DFT results

Q: What does r2SCAN give for Cl substituting for Si at the Σ9 (221)[1-10] symmetric tilt grain boundary in fluorite CoSi2 (0.79 solute atoms per nm²)?
A: The shortest Cl-Co distance is 2.16 Å, the shortest Cl-Si distance is 2.32 Å, the Bader charge of the Cl solute is -0.68 e and the expansion normal to the boundary, relative to the clean one is 0.03 Å.